Computed values

- Na2VSiO4(CO3) [P2_1/m, No. 11]: r2SCAN+U m(V) 0.79 μ_B
- Ni3PtO [Pm-3m, No. 221]: r²SCAN m(Pt) 0.15 μ_B
- BiScOsO6 [P-31c, No. 163]: r²SCAN m(Os) 0.94 μ_B, m(O) 0.07 μ_B
- MgCrTi(PO4)3 [R3c, No. 161]: r2SCAN+U m(Cr) 2.38 μ_B
- Ni5PtAl2 [Pbam]: r²SCAN m(Pt) 0.09 μ_B
- Ra2MgPtO6 [Fm-3m, No. 225]: r²SCAN m(Pt) 0.54 μ_B, m(O) 0.19 μ_B
- ordered Sr0.25Ca0.75 [Imm2, No. 44]: r²SCAN m(Sr) -0.04 μ_B
- Hf2MnSi2 [P4/mbm, No. 127]: r²SCAN m(Hf) -0.13 μ_B, m(Mn) 3.17 μ_B
- MnFe5Co6 [Immm]: r²SCAN m(Mn) 3.39 μ_B
- CoNi7Cu4 [P-3m1, No. 164]: r²SCAN m(Co) 2.00 μ_B
- CaPaCl6 [R-3, No. 148]: r2SCAN+rVV10 m(Pa) 0.93 μ_B
- Hf2Ni9Zn [P4/mmm, No. 123]: r²SCAN m(Hf) -0.03 μ_B
- Sc5Bi2Sb2 [Cmce, No. 64]: r²SCAN m(Bi) -0.05 μ_B, m(Sb) -0.05 μ_B
- BaMnWO6 [P312, No. 149]: r2SCAN+U m(Mn) 2.64 μ_B, m(W) 0.04 μ_B
- Y12Co6Ni [Im-3, No. 204]: r²SCAN m(Y) 0.15 μ_B, m(Co) -0.94 μ_B, m(Ni) -0.13 μ_B
- NaNi(SO4)2 [C2/m, No. 12]: r2SCAN+U m(Ni) 1.52 μ_B
- MnRhZnGa [F-43m, No. 216]: r²SCAN m(Mn) 3.73 μ_B, m(Rh) 0.15 μ_B, m(Zn) -0.04 μ_B, m(Ga) -0.07 μ_B
- Rb2IrBr5Cl [I4mm, No. 107]: r2SCAN+rVV10 m(Ir) 0.50 μ_B, m(Cl) 0.04 μ_B
- In5Np2Cl12 [C2/m, No. 12]: r2SCAN+U m(Np) 3.73 μ_B
- PdIrSbO6 [P-31c]: r²SCAN m(Pd) 0.96 μ_B, m(Ir) -0.57 μ_B, m(O) -0.04 μ_B
- SrLa2Co [R3m, No. 160]: r²SCAN m(Sr) 0.04 μ_B, m(Co) 0.09 μ_B
- K3Pt2S4 [Cmcm, No. 63]: r2SCAN+rVV10 m(S) 0.09 μ_B
- TlMnFe2Br8 [Cm, No. 8]: r2SCAN+U+rVV10 m(Mn) -4.46 μ_B
- Rb3GdP2S8 [P2_1, No. 4]: r2SCAN+rVV10 m(Gd) 6.98 μ_B